First-principles data

* Ni2Se3(0001) [R-3c, No. 167], 5.2 Å slab: DFT (LDA) electron work function 5.46 eV
* BaIr4In6, (001) thin film, roughly 10 angstroms thick, using the ordered phase's crystallographic axes, outermost indium atoms replaced by aluminum: DFT-HSE06 (remark: doubtful: this k-mesh is coarse for a metal) electron work function 3.79 eV
* BaIrO3(11-20) [P63mc, No. 186], 11.4 Å slab: DFT-r2SCAN (remark: doubtful) electron work function 4.19 eV
* CeAgAs2 [P4/nmm], (100) surface, 4.0 Å film: DFT (LDA) electron work function 4.31 eV
* La3P2S(11-20) [P-3m1, No. 164], 6.3 Å slab: TM electron work function 2.82 eV
* MgLaPd2Ge2, (10-10) film, about 8 Å thick (on the ordered crystal's own axes), with Pt for the outermost Pd: DFT-HSE06 electron work function 3.75 eV
* Sn, (110) thin film, ~8 Å thick, outermost Sn replaced by Bi: DFT-PBEsol electron work function 4.04 eV
* V2CGe(11-20) [R3m, No. 160], 5.9 Å slab: DFT-r2SCAN electron work function 4.01 eV
* Zr5Ti4Ir4(101) [I4/m, No. 87], 11.9 Å slab: DFT-HSE06 electron work function 3.58 eV
* MnFeS3(010) [P21/m, No. 11], 6.5 Å slab: HSEsol (remark: doubtful: this k-mesh is coarse for a metal) electron work function 5.69 eV
* PoSe3(001) [Im-3m, No. 229], 14.7 Å slab: HSE12s electron work function 5.35 eV
* AgCu8(10-11) [R-3, No. 148], 7.6 Å slab: SG4 electron work function 4.28 eV
* WC-type RuB(11-20), 8.5 Å slab: DFT-HSE06 electron work function 4.19 eV
* BaHg2 [Imma], (110) surface, 4.3 Å film: DFT-PBEsol electron work function 2.73 eV
* Pd3Te2(100) [Cmcm, No. 63], 7.8 Å slab: BEEF-vdW electron work function 4.91 eV
* Ta2Pt(110) [I4/mmm, No. 139], 9.9 Å slab: DFT-PBEsol electron work function 4.43 eV
* AuCuSn3 [P-1], (010) surface, 13.8 Å film: DFT-r2SCAN electron work function 4.35 eV
* Rh5Zn4Si [P4/mmm], (101) surface, 8.7 Å film: N12 electron work function 3.87 eV
* Sr2Cu6As5(101) [I4/mmm, No. 139], 12.4 Å slab: DFT-PBEsol (remark: doubtful: the cells may differ in a second way, such as a distortion that only some of them made, so their differences needn't come from the stated change) electron work function 4.23 eV
* CoPtSe4, neutral Se on the Co site in a sheet, supercell of 36 atoms: DFT (LDA) (remark: doubtful) electron work function 5.51 eV
* Te(001) [Pm-3m, No. 221], 6.5 Å slab: DFT-HSE06 electron work function 4.87 eV [experiment: Te (hexagonal, P3121): work function = 4.95 eV]
* SrMgZn(101) [P4/nmm, No. 129], 7.9 Å slab: DFT-r2SCAN electron work function 3.38 eV
* UCuSb2(100) [P4/nmm, No. 129], 6.4 Å slab: DFT-r2SCAN electron work function 4.16 eV
* Mg5TiIr6, (001) film, about 13 Å thick ({110} on the underlying cubic axes): DFT-HSE06 electron work function 4.01 eV
* MgLaYAg [P4mm], (110) surface, 7.9 Å film: vdW-DF-C09 electron work function 2.69 eV
* Ti2TaIr, (110) film, about 9 Å thick, with Rh for the outermost Ir: DFT-PBEsol electron work function 4.31 eV
* WNiSi(001) [Pnma, No. 62], 6.9 Å slab: HISS electron work function 4.50 eV
* Cu2Sb2Se5, neutral Se on the Cu site in a sheet, supercell of 36 atoms: HISS (remark: doubtful) electron work function 6.15 eV
* TaCo4Ga3(100) [I4/mmm, No. 139], 8.2 Å slab: DFT-r2SCAN electron work function 4.65 eV
* Y3Au2Zn3(010) [Cmcm, No. 63], 10.3 Å slab: DFT-r2SCAN electron work function 3.13 eV
* Cu5Al2Si(100) [I4/mmm, No. 139], 3.8 Å slab: DFT (LDA) electron work function 4.68 eV
* ZrRuNiIn [F-43m], (110) surface, 6.7 Å film: DFT-HSE06 electron work function 4.22 eV